Simulation summary

Ba3 Ga2 Pd2 in #71 | r²SCAN | resistivity–mean free path product along the worst axis: 50.7 ×10⁻¹⁶ Ω m²
Cu2 Li1 P2 Yb1 in #164 | r²SCAN | resistivity–mean free path product along the worst axis: 19.7 ×10⁻¹⁶ Ω m²
CoNiSn6 in C2/m | r²SCAN | resistivity–mean free path product along the worst axis: 24.1 ×10⁻¹⁶ Ω m²
Co1 Pt1 Zr2 in #38 | r²SCAN | resistivity–mean free path product along the worst axis: 25.5 ×10⁻¹⁶ Ω m²
Cu2 In1 Th1 in #194 | r²SCAN | resistivity–mean free path product along the worst axis: 19.6 ×10⁻¹⁶ Ω m²
Al5 Cu6 Zn1 in #71 | r²SCAN | resistivity–mean free path product along the worst axis: 13.6 ×10⁻¹⁶ Ω m²
Ir5 Zr1 in #65 | r²SCAN | resistivity–mean free path product along the worst axis: 14.7 ×10⁻¹⁶ Ω m²
Al4 Au3 Ca2 Pt1 in #115 | r²SCAN | resistivity–mean free path product along the worst axis: 31.2 ×10⁻¹⁶ Ω m²
Ba3 O9 Ru2 Ta1 in #194 | r²SCAN | resistivity–mean free path product along the worst axis: 138 ×10⁻¹⁶ Ω m² | current spin polarisation P: -96 %
Cu4 P3 Sr1 in #123 | r²SCAN | resistivity–mean free path product along the worst axis: 18.2 ×10⁻¹⁶ Ω m²
Ag2 Pd3 Sr8 in #65 | r²SCAN | resistivity–mean free path product along the worst axis: 37.9 ×10⁻¹⁶ Ω m²
As1 Ca1 Ge1 Ni2 in #107 | r²SCAN | resistivity–mean free path product along the worst axis: 11.9 ×10⁻¹⁶ Ω m²
La2ZnGe3 in Pmm2 | r²SCAN | resistivity–mean free path product along the worst axis: 39.7 ×10⁻¹⁶ Ω m²
Cu2 Pd5 Te1 in #139 | r²SCAN | resistivity–mean free path product along the worst axis: 26.7 ×10⁻¹⁶ Ω m²
Ga2 In1 Mg6 in #71 | r²SCAN | resistivity–mean free path product along the worst axis: 17.9 ×10⁻¹⁶ Ω m²
Au1 Pt3 Zn8 in #139 | r²SCAN | resistivity–mean free path product along the worst axis: 12.2 ×10⁻¹⁶ Ω m²